Simulation summary

PET-OMAD-S+D3(BJ) (machine-learned potential) predicts that hexagonal NaLiS (#194) has a volume of 16.0 A^3/atom.
PET-MAD-S 1.6 (machine-learned potential) predicts that monoclinic ordered SnS0.375Se0.625 (#12) has a bulk elastic modulus of 52 GPa.
PBEsol gives rhombohedral Sc3BiO6 (#148) (R3 atomic arrangement with 12% mixed pairs) a volume of 12.5 A^3/atom.
AM05 gives CuPt-ordered InGaSb2 (R3m) (-2% uniaxial strain along [11-20]) (remark: doubtful: it includes the strain energy of another functional's geometry) a strain energy of 3.421 meV per atom.
PBE predicts that trigonal Sb2AlNP2 (#156) (remark: doubtful: it includes the strain energy of another functional's geometry) has an enthalpy of formation of 0.23 eV per atom.
PET-MAD-S 1.6 (machine-learned potential) gives wurtzite indium(III) antimonide (-1% equibiaxial strain in (10-10)) a strain energy of 1.602 meV per atom and an average in-plane stress (σxx + σyy)/2 (tensile > 0) of -0.781 GPa.
PBEsol predicts that InGaSTe (Pmn21) (-1.5% uniaxial strain along [100]) has a reciprocal of the direction-averaged inverse hole effective mass of 0.376 m0, a strain energy of 1.096 meV per atom and a σ (uniaxial, tension positive) of -0.918 GPa.
r2SCAN gives orthorhombic Na4SeSO8 (#22) (-2.4% [100] uniaxial strain) a strain energy of 1.731 meV per atom and a σ (uniaxial, tension positive) of -1.746 GPa.